r2SCAN predicts that cleavage fracture on (311) planes in titanium nitride (TiN) in #225 (interlayer spacing 0.64 Å at the cut, N termination on one face and Ti on the other) (remark: r2SCAN probably overstates the clean faces' magnetism) has a rigid separation energy (at a rigid opening of 0.15 Å) of 0.221 J/m², a rigid separation energy (at a rigid opening of 0.3 Å) of 0.729 J/m², a rigid separation energy (at a rigid opening of 0.45 Å) of 1.366 J/m², a rigid separation energy (at a rigid opening of 0.52 Å) of 1.678 J/m², a rigid separation energy (at a rigid opening of 0.6 Å) of 2.036 J/m² and a rigid separation energy (at a rigid opening of 0.8 Å) of 2.889 J/m².
r2SCAN predicts that cleavage fracture on (110) planes in titanium trialuminide (TiAl3) in #139 (D022 structure, cut between atomic planes 1.35 Å apart, with Al outermost on one side and Ti and Al on the other) (remark: r2SCAN probably overstates the clean faces' magnetism) has a rigid separation energy (at a rigid opening of 0.15 Å) of 0.111 J/m², a rigid separation energy (at a rigid opening of 0.3 Å) of 0.376 J/m², a rigid separation energy (at a rigid opening of 0.45 Å) of 0.722 J/m², a rigid separation energy (at a rigid opening of 0.6 Å) of 1.104 J/m², a rigid separation energy (at a rigid opening of 0.8 Å) of 1.618 J/m² and a rigid separation energy (at a rigid opening of 1.05 Å) of 2.212 J/m².
r2SCAN gives cleavage fracture on (110) planes in molybdenum (Mo) in #229 (cleaved between atomic layers spaced 2.23 Å apart) a rigid separation energy (at a rigid opening of 1.4 Å) of 4.307 J/m², a rigid separation energy (at a rigid opening of 1.9 Å) of 5.210 J/m², a rigid separation energy (at a rigid opening of 2.6 Å) of 5.824 J/m², a rigid separation energy (at a rigid opening of 3.6 Å) of 6.109 J/m² and a rigid separation energy (rigidly separated, far apart) of 6.197 J/m².
r2SCAN gives decohesion at a (111) layer of interstitial hydrogen atoms in copper (Cu) in #225 (Γ_H = 4.52 nm⁻² (1 per 4 primitive 2D cells), cell charge q = 0, cleaved between atomic planes spaced by 2.06 Å) a rigid separation energy (rigidly separated, far apart) of 2.656 J/m².
r2SCAN predicts that cleavage through a sheet of Ta on Al sites in the (111) plane of Al in Fm-3m (3.63 Ta per nm² or 1 per 4 primitive cells of the plane, neutral cell, cut between atomic planes 2.30 Å apart) has a rigid separation energy (at a rigid opening of 2.2 Å) of 2.022 J/m² and a rigid separation energy (rigidly separated, far apart) of 2.249 J/m².
r2SCAN predicts that cleavage fracture on (111) planes in rhodium (Rh) in #225 (cleaved between atomic layers spaced 2.19 Å apart) has a rigid separation energy (at a rigid opening of 1.4 Å) of 3.543 J/m², a rigid separation energy (at a rigid opening of 1.9 Å) of 4.088 J/m², a rigid separation energy (at a rigid opening of 2.6 Å) of 4.416 J/m², a rigid separation energy (at a rigid opening of 3.6 Å) of 4.555 J/m² and a rigid separation energy (rigidly separated, far apart) of 4.589 J/m².
PBEsol gives cleavage through a sheet of Te on Co sites in the (0001) plane of Co in P63/mmc (4.78 Te per nm² or 1 per 4 primitive cells of the plane, neutral cell, cut between atomic planes 1.98 Å apart) a rigid separation energy (at a rigid opening of 0.25 Å) of 0.340 J/m², a rigid separation energy (at a rigid opening of 0.45 Å) of 0.854 J/m², a rigid separation energy (at a rigid opening of 0.49 Å) of 0.964 J/m², a rigid separation energy (at a rigid opening of 0.65 Å) of 1.399 J/m², a rigid separation energy (at a rigid opening of 0.9 Å) of 2.009 J/m² and a rigid separation energy (at a rigid opening of 1.4 Å) of 2.874 J/m².
r2SCAN gives cleavage fracture on (001) planes in vanadium trialuminide (VAl3) in #139 (D022 structure, cut between atomic planes 2.06 Å apart, with Al outermost on one side and V and Al on the other) (remark: r2SCAN probably overstates the clean faces' magnetism) a rigid separation energy (at a rigid opening of 0.15 Å) of 0.113 J/m², a rigid separation energy (at a rigid opening of 0.3 Å) of 0.398 J/m², a rigid separation energy (at a rigid opening of 0.45 Å) of 0.773 J/m², a rigid separation energy (at a rigid opening of 0.6 Å) of 1.192 J/m², a rigid separation energy (at a rigid opening of 0.64 Å) of 1.306 J/m² and a rigid separation energy (at a rigid opening of 0.8 Å) of 1.758 J/m².
r2SCAN predicts that decohesion at a (10-10) layer of interstitial lithium atoms in aluminum nitride (AlN) in #186 (wurtzite, 1.62 Li atoms/nm² (1 per 4 primitive surface cells), charge-neutral supercell, cleaved across an interlayer spacing of 1.79 Å, both faces terminated by Al and N) has a rigid separation energy (rigidly separated, far apart) of 4.963 J/m².
r2SCAN predicts that (111) cleavage with Zn replacing Si atoms at the fracture plane in silicon (Si) in #227 (Γ_Zn = 1.95 nm⁻² (1 per 4 primitive 2D cells), cell charge q = 0, cleaved between atomic planes spaced by 2.36 Å) has a rigid separation energy (at a rigid opening of 0.25 Å) of 0.235 J/m², a rigid separation energy (at a rigid opening of 0.45 Å) of 0.601 J/m², a rigid separation energy (at a rigid opening of 0.59 Å) of 0.885 J/m², a rigid separation energy (at a rigid opening of 0.65 Å) of 1.008 J/m², a rigid separation energy (at a rigid opening of 0.9 Å) of 1.498 J/m² and a rigid separation energy (at a rigid opening of 1.4 Å) of 2.273 J/m².
r2SCAN predicts that cleavage fracture on (0001) planes in Pd2Al3 in #164 (D513 structure, cut between atomic planes 1.50 Å apart, with Al outermost on both sides) has a rigid separation energy (at a rigid opening of 1.4 Å) of 2.357 J/m², a rigid separation energy (at a rigid opening of 1.9 Å) of 2.848 J/m², a rigid separation energy (at a rigid opening of 2.6 Å) of 3.144 J/m², a rigid separation energy (at a rigid opening of 3.6 Å) of 3.315 J/m² and a rigid separation energy (rigidly separated, far apart) of 3.325 J/m².
r2SCAN predicts that cleavage on the (0001) plane of TaN in P-6m2 (WC-type structure, cut between atomic planes 1.44 Å apart, with Ta outermost on one side and N on the other) (remark: r2SCAN probably overstates the clean faces' magnetism) has a rigid separation energy (at a rigid opening of 1.05 Å) of 7.652 J/m², a rigid separation energy (at a rigid opening of 1.4 Å) of 9.338 J/m², a rigid separation energy (at a rigid opening of 1.9 Å) of 10.571 J/m², a rigid separation energy (at a rigid opening of 2.6 Å) of 11.302 J/m², a rigid separation energy (at a rigid opening of 3.6 Å) of 11.558 J/m² and a rigid separation energy (rigidly separated, far apart) of 11.664 J/m².
r2SCAN gives cleavage on the (100) plane of ZrN in Fm-3m (cut between atomic planes 2.29 Å apart, with Zr and N outermost on both sides) a rigid separation energy (at a rigid opening of 1.4 Å) of 2.845 J/m², a rigid separation energy (at a rigid opening of 1.9 Å) of 3.103 J/m², a rigid separation energy (at a rigid opening of 2.6 Å) of 3.273 J/m², a rigid separation energy (at a rigid opening of 3.6 Å) of 3.422 J/m² and a rigid separation energy (rigidly separated, far apart) of 3.613 J/m².
r2SCAN gives cleavage fracture on (111) planes in iridium (Ir) in #225 (cleaved between atomic layers spaced 2.22 Å apart) a rigid separation energy (at a rigid opening of 1.4 Å) of 4.179 J/m², a rigid separation energy (at a rigid opening of 1.9 Å) of 4.697 J/m², a rigid separation energy (at a rigid opening of 2.6 Å) of 4.983 J/m², a rigid separation energy (at a rigid opening of 3.6 Å) of 5.095 J/m² and a rigid separation energy (rigidly separated, far apart) of 5.127 J/m².
r2SCAN predicts that cleavage on the (101) plane of WSi2 in I4/mmm (C11b structure, cut between atomic planes 0.98 Å apart, with Si outermost on both sides) has a rigid separation energy (at a rigid opening of 0.15 Å) of 0.180 J/m², a rigid separation energy (at a rigid opening of 0.3 Å) of 0.619 J/m², a rigid separation energy (at a rigid opening of 0.45 Å) of 1.193 J/m², a rigid separation energy (at a rigid opening of 0.55 Å) of 1.604 J/m², a rigid separation energy (at a rigid opening of 0.6 Å) of 1.812 J/m² and a rigid separation energy (at a rigid opening of 0.8 Å) of 2.606 J/m².
r2SCAN predicts that cleavage fracture on (10-11) planes in beryllium (Be) in #194 (cleaved between atomic layers spaced 1.43 Å apart) has a rigid separation energy (at a rigid opening of 1.4 Å) of 3.510 J/m², a rigid separation energy (at a rigid opening of 1.9 Å) of 3.762 J/m², a rigid separation energy (at a rigid opening of 2.6 Å) of 3.887 J/m², a rigid separation energy (at a rigid opening of 3.6 Å) of 3.965 J/m² and a rigid separation energy (rigidly separated, far apart) of 3.996 J/m².
r2SCAN predicts that cleavage on the (111) plane of PtAl2 in Fm-3m (fluorite-type structure, cut between atomic planes 1.70 Å apart, with Al outermost on both sides) has a rigid separation energy (at a rigid opening of 1.05 Å) of 1.591 J/m², a rigid separation energy (at a rigid opening of 1.4 Å) of 2.003 J/m², a rigid separation energy (at a rigid opening of 1.9 Å) of 2.381 J/m², a rigid separation energy (at a rigid opening of 2.6 Å) of 2.642 J/m², a rigid separation energy (at a rigid opening of 3.6 Å) of 2.768 J/m² and a rigid separation energy (rigidly separated, far apart) of 2.803 J/m².
r2SCAN predicts that cleavage fracture on (110) planes in calcium fluoride (CaF2) in #225 (CaF2-type, interlayer spacing of 1.92 Å at the cleavage plane, mixed Ca–F termination on both faces) has a rigid separation energy (at a rigid opening of 1.05 Å) of 1.034 J/m², a rigid separation energy (at a rigid opening of 1.4 Å) of 1.286 J/m², a rigid separation energy (at a rigid opening of 1.9 Å) of 1.507 J/m², a rigid separation energy (at a rigid opening of 2.6 Å) of 1.647 J/m², a rigid separation energy (at a rigid opening of 3.6 Å) of 1.710 J/m² and a rigid separation energy (rigidly separated, far apart) of 1.738 J/m².
r2SCAN gives cleavage on the (0001) plane of SiO2 in P3121 (α-quartz structure, cut between atomic planes 0.54 Å apart, with O outermost on both sides) a rigid separation energy (at a rigid opening of 0.15 Å) of 0.272 J/m², a rigid separation energy (at a rigid opening of 0.3 Å) of 0.915 J/m², a rigid separation energy (at a rigid opening of 0.45 Å) of 1.728 J/m², a rigid separation energy (at a rigid opening of 0.5 Å) of 2.012 J/m², a rigid separation energy (at a rigid opening of 0.6 Å) of 2.577 J/m² and a rigid separation energy (at a rigid opening of 0.8 Å) of 3.637 J/m².